Simulation summary

At the r2SCAN+rVV10 level, a surface Ti atom (bonded to 6 O; 1.5 Å below the adsorbate-free surface's top heavy atom) beside intact adsorbed MoF6 on hydroxylated (001) face of anatase-phase TiO$_2$ bearing 4.7 terminal OH groups per square nanometer (coverage = 0.78/nm2) (remark: the real surface's full reconstruction is left out; at best metastable, as a reacted form is lower) shows a shortest Ti-O bond distance of 1.82 Å and a largest bonded Ti–O distance of 2.12 Å.